First-principles data

Formula & Space group & System & Method & Result \\
\hline
phi-AgIn2 & I4/mcm & - & AM05 & D(E) averaged from about 0.4 eV below to about 0.4 eV above E$_{F}$ 0.388 states/eV per atom \\
Nb$_{6}$AlSb & Pm$\bar{3}$ & periodic 1/1 multilayer & PBEsol+SOC & D(E) averaged from about 0.4 eV below to about 0.4 eV above E$_{F}$ 1.114 states/eV per atom \\
CoPdMnNi & P3m1 & periodic 3/3 multilayer & DFT-r2SCAN & D(E) averaged from about 0.4 eV below to about 0.4 eV above E$_{F}$ 0.853 states/eV per atom; spin polarisation in the vicinity of the Fermi level -62.68 %; maximum local spin moment 3.799 μB \\
PbTiS$_{3}$ & Pm$\bar{3}$m & - & DFT-PBEsol & D(E) averaged from about 0.4 eV below to about 0.4 eV above E$_{F}$ 0.314 states/eV per atom \\